First-principles data

crystal  symmetry  theory  result
Bi<sub>2</sub>Mo<sub>3</sub>O<sub>10</sub>(TeO<sub>3</sub>)<sub>2</sub>  C2/c  DFT-r2SCAN  elastic tensor component C<sub>11</sub> 92.8 GPa; elastic tensor component C<sub>12</sub> 27.5 GPa; elastic tensor component C<sub>13</sub> 22.7 GPa; elastic tensor component C<sub>22</sub> 111 GPa; elastic tensor component C<sub>23</sub> 36.1 GPa; elastic tensor component C<sub>33</sub> 94.9 GPa
SrMg2Ag3  Cmcm  DFT-r2SCAN  computed E<sub>gap</sub> 0.00 eV
K<sub>5</sub>OsO<sub>6</sub>  C2/m  DFT-r2SCAN  avg. Bader vol. (K) 19.2 Å3; avg. Bader vol. (Os) 9.8 Å3; avg. Bader vol. (O) 15.4 Å3
MnTi<sub>2</sub>Te<sub>6</sub>  C2/m  r2SCAN+rVV10  avg. Bader vol. (Mn) 12.3 Å3; avg. Bader vol. (Ti) 10.9 Å3; avg. Bader vol. (Te) 35.0 Å3
CaZn<sub>2</sub>F<sub>6</sub>  P-31m  DFT-r2SCAN  energy separation between the two highest valence bands 0.00 eV
Sr<sub>3</sub>TaO<sub>6</sub>  C2/m  DFT-r2SCAN  mean atomic volume 15.5 Å³ per atom
MnCoAlB<sub>2</sub>  Amm2  DFT-r2SCAN  occupation n_2p per B atom 2.7; centroid of the occupied B 2p PDOS (E<sub>F</sub> = 0) -5.85 eV
PrPd2Ge  #62  DFT-r2SCAN  E<sub>form</sub> -0.89 eV atom⁻¹
Y<sub>6</sub>GeSi<sub>2</sub>S<sub>3</sub>  C2/m  DFT-r2SCAN  elastic tensor component C<sub>44</sub> 65.6 GPa; elastic tensor component C<sub>55</sub> 41.7 GPa; elastic tensor component C<sub>66</sub> 39.5 GPa; elastic tensor component C<sub>15</sub> 9.6 GPa; elastic tensor component C<sub>25</sub> -3.4 GPa; elastic tensor component C<sub>35</sub> -11.0 GPa
HfNi<sub>4</sub>Pt  F-43m  DFT-r2SCAN  absolute value of the spin moment μ<sub>S</sub> at the Ni site (SOC included) 0.35 μ_B; spin contribution to the total magnetic moment with SOC 1.27 μB per formula unit
TlAg(SO4)2  C2/m  r2SCAN with spin–orbit coupling  valence-band spin splitting Δ<sub>v</sub> 0.00 meV; valence-band spin-splitting coefficient α 0.00 eV Å; spin splitting Δ<sub>CB</sub> 0.00 meV; linear spin-splitting coefficient of the conduction band 0.00 eV Å
Sc<sub>4</sub>In<sub>3</sub>  R-3  DFT-r2SCAN  mean atomic volume 22.7 Å³ per atom